Calculated properties

Calculations on ScSb2 (space group P4/nmm) with r2SCAN+rVV10 yield an enthalpy of formation of -0.62 eV per atom.
With r2SCAN+D4, we obtain for RaZnAlSbTe2 (space group P2221) an enthalpy of formation of -0.85 eV per atom.
With r2SCAN+U, we obtain for Y$_5$V$_2$O$_{12}$ (space group P$\bar{1}$, no. 2) an enthalpy of formation of -3.51 eV per atom.
With r2SCAN meta-GGA, we obtain for KAg$_2$SbS$_4$ (space group I$\bar{4}$2m, no. 121) an enthalpy of formation of -0.49 eV per atom.
Calculations on ZrTa$_2$C (space group Cmmm, no. 65) with r2SCAN meta-GGA yield an enthalpy of formation of -0.48 eV per atom.
Calculations on Ru$_3$GaGe$_2$ (space group P$\bar{3}$m1, no. 164) with r2SCAN meta-GGA yield an enthalpy of formation of -0.29 eV per atom.
Calculations on Ba$_5$LaAu$_2$Sc$_3$O$_{10}$ (space group Cmcm, no. 63) with r2SCAN meta-GGA yield an enthalpy of formation of -3.00 eV per atom.
Calculations on Ba$_6$Mo$_5$O$_{20}$(AsO$_4$) (space group P$\bar{1}$, no. 2) with r2SCAN+U yield an enthalpy of formation of -2.55 eV per atom.